Simulation summary

According to r2SCAN, a (100)-oriented V2WCr3 surface [Cmmm, #65] (t_film = 4.1 Å) has a density of states within about 0.2 eV of the Fermi level of 1.357 states/eV per atom.
According to PBEsol, CaMnF6 [C2/m, #12] has a lowest optical phonon at the zone centre (negative if imaginary) of -27.31 cm⁻¹.
According to LDA, a (010)-oriented CsNa2F3 surface [Immm, #71] (t_film = 11.4 Å) has a theoretical band gap of 4.8 eV.
At the PET-OMAD-S (machine-learned potential) level, Ta4Mo [I4/m, #87] shows a formation energy of -0.1 eV/atom.
According to HSE06, Al-site Nb (site 3 of 3) in aluminum tetraoxycarbide [Cmc2_1, #36] (dopant: Nb, 4.17%) (remark: doubtful: differences from other cells or methods may come from unequal k-meshes, smearings or other settings) has a largest spin moment on one atom of 0.895 μB.
According to AM05, a neutral Pb-on-Te antisite in Pb2SeTe [Pmmn] (32-atom cell) (remark: doubtful) has a net spin moment of the cell of 0.250 μB and a largest spin moment on one atom of 0.045 μB.
According to r2SCAN+rVV10, Nb-site Re in lithium niobite (LiNbO2) (1 in every 8 substituted) has a theoretical widest gap near the Fermi level of 1.029 eV and a theoretical gap between filled and empty levels of 0.304 eV.
At the LDA level, a 2D slab of TiSnPtS6 [R3, #146] (2-layer slab) (remark: doubtful: the cells may differ in a second way, such as a distortion that only some of them made, so their differences needn't come from the stated change) shows an ionization potential of 6.7 eV.
According to LDA, a neutral vacancy on the Pt sublattice (site 3 of 4) in Pt4SSe6Te [Cm, #8] (24-atom cell, μ_i = μ_i(pure element)) (remark: doubtful: it includes the strain energy of another functional's geometry) has a formation energy of 2.9 eV.
At the PBEsol level, NaCdPS4 [I-4, #82] shows an electron effective mass of 0.41 m_e.
At the r2SCAN level, a (10-10)-oriented FeGa2Al6 surface [P-62m, #189] (t_film = 18.2 Å) shows a work function of 4.2 eV.
At the r2SCAN level, Y-site Lu (15-fold site) in Y5Si3 [P6_3/mcm, #193] (1 in every 20 substituted) shows a substitution energy of 0.1 eV.